DFT-r2SCAN predicts that a (100) slab of Cu₂AlTeSe₂ in Cmc2₁, #36 (17.7 Å film) has a mean distance to the nearest neighbour of 2.395 Å, a distance between the film's outermost nuclei of 16.20 Å and a shortest distance between two atoms of 2.304 Å. DFT-HSE06 gives a (100) slab of YSc₂N₃ in P4/nmm, #129 (9.8 Å film) a mean distance to the nearest neighbour of 2.164 Å, a distance between the film's outermost nuclei of 8.338 Å and a shortest distance between two atoms of 2.052 Å. DFT-r2SCAN gives a (100) slab of NbRhNi₂ in Pmmn, #59 (8.5 Å film) a mean distance to the nearest neighbour of 2.547 Å, a distance between the film's outermost nuclei of 6.402 Å and a shortest distance between two atoms of 2.531 Å. HSE06+D3 gives a sheet of AsSe₂ in C2/m, #12 (3 layers) a mean distance to the nearest neighbour of 2.360 Å, a height between the outermost atoms of 13.50 Å and a mean spacing of the layers of 5.245 Å. DFT-PBEsol gives a (101) slab of Sc₄Co in I4/m, #87 (5.9 Å film) a mean distance to the nearest neighbour of 2.476 Å, a distance between the film's outermost nuclei of 4.536 Å and a shortest distance between two atoms of 2.379 Å. DFT-r2SCAN predicts that a (101) slab of Fe₄Rh₅Cu in P4/mmm, #123 (11.7 Å film) has a mean distance to the nearest neighbour of 2.506 Å, a distance between the film's outermost nuclei of 10.96 Å and a shortest distance between two atoms of 2.417 Å. DFT-PBEsol predicts that a (100) film of PdCuGa (about 8 Å thick, with Li for the outermost Cu) has a mean distance to the nearest neighbour of 2.558 Å, a height between the outermost atoms of 7.032 Å and a distance from a replaced site to the nearest atom of the rest of the film of 2.681 Å. DFT-r2SCAN gives the (100) surface of YNi2B2C in I4/mmm (5.3 Å film) a mean distance to the nearest neighbour of 1.824 Å, a distance between the film's outermost nuclei of 3.734 Å and a shortest distance between two atoms of 1.447 Å. DFT-r2SCAN gives the (001) surface of Mg3WN3 in Cmcm (11.1 Å film) a mean distance to the nearest neighbour of 2.005 Å, a distance between the film's outermost nuclei of 9.122 Å and a shortest distance between two atoms of 1.831 Å. DFT-r2SCAN predicts that the (001) surface of ScZr4N4 in I4/m (9.1 Å film) has a mean distance to the nearest neighbour of 2.190 Å, a distance between the film's outermost nuclei of 6.918 Å and a shortest distance between two atoms of 2.158 Å. DFT-PBEsol predicts that a (101) film of HfTiSi (about 10 Å thick (on the ordered crystal's own axes), with Ta for the outermost Ti) has a mean distance to the nearest neighbour of 2.635 Å, a height between the outermost atoms of 8.636 Å and a distance from a replaced site to the nearest atom of the rest of the film of 2.574 Å. r²SCAN+D3(BJ) predicts that a sheet of NbSnS₄ in C2/m, #12 (2 layers) has a mean distance to the nearest neighbour of 2.473 Å, a height between the outermost atoms of 8.697 Å and a mean spacing of the layers of 5.782 Å. DFT-r2SCAN predicts that a (110) slab of Rh₇In₃ in C2/m, #12 (7.7 Å film) has a mean distance to the nearest neighbour of 2.626 Å, a distance between the film's outermost nuclei of 6.570 Å and a shortest distance between two atoms of 2.529 Å. DFT-PBEsol gives a (10-11) film of PtAg (about 9 Å thick ({20-21} on the underlying hexagonal axes), with Zn for the outermost Ag) a mean distance to the nearest neighbour of 2.647 Å, a height between the outermost atoms of 8.786 Å and a distance from a replaced site to the nearest atom of the rest of the film of 2.525 Å. DFT-r2SCAN predicts that a (11-20) slab of Ti₄BiN₂S in P-6m2, #187 (6.4 Å film) has a mean distance to the nearest neighbour of 2.185 Å, a distance between the film's outermost nuclei of 5.909 Å and a shortest distance between two atoms of 1.969 Å. DFT-r2SCAN gives the (110) surface of Ir3Rh2 in I4/mmm (5.7 Å film) a mean distance to the nearest neighbour of 2.635 Å, a distance between the film's outermost nuclei of 3.700 Å and a shortest distance between two atoms of 2.623 Å. DFT-PBEsol predicts that a (110) slab of TiMnFeAl in F-43m, #216 (6.2 Å film) (remark: doubtful) has a mean distance to the nearest neighbour of 2.452 Å, a distance between the film's outermost nuclei of 4.303 Å and a shortest distance between two atoms of 2.385 Å. DFT-r2SCAN predicts that a (010) slab of IrGa₂O₆ in Pnnm, #58 (10.3 Å film) has a mean distance to the nearest neighbour of 1.880 Å, a distance between the film's outermost nuclei of 9.466 Å and a shortest distance between two atoms of 1.823 Å. DFT-PBEsol predicts that a (010) film of NbPd₂ (about 10 Å thick, with Pt for the outermost Pd) has a mean distance to the nearest neighbour of 2.717 Å, a height between the outermost atoms of 7.857 Å and a distance from a replaced site to the nearest atom of the rest of the film of 2.701 Å. r²SCAN+D3(BJ) gives a sheet of CdCl2 in R-3m (2 layers) a mean distance to the nearest neighbour of 2.643 Å, a height between the outermost atoms of 8.781 Å and a mean spacing of the layers of 5.883 Å. DFT-HSE06 predicts that a (010) slab of Hg₂Zn₃S₄Se in Cm, #8 (5.9 Å film) has a mean distance to the nearest neighbour of 2.341 Å, a distance between the film's outermost nuclei of 4.428 Å and a shortest distance between two atoms of 2.264 Å. DFT-r2SCAN gives a (10-10) slab of LaScPt₂Ge₂ in P-3m1, #164 (15.1 Å film) a mean distance to the nearest neighbour of 2.666 Å, a distance between the film's outermost nuclei of 14.00 Å and a shortest distance between two atoms of 2.438 Å. DFT-r2SCAN predicts that a (110) slab of NbWMo₂ in F-43m, #216 (6.7 Å film) has a mean distance to the nearest neighbour of 2.694 Å, a distance between the film's outermost nuclei of 4.559 Å and a shortest distance between two atoms of 2.671 Å. DFT-HSE06 predicts that the (11-20) surface of YScCSe in R3m (8.9 Å film) has a mean distance to the nearest neighbour of 2.340 Å, a distance between the film's outermost nuclei of 8.261 Å and a shortest distance between two atoms of 2.163 Å.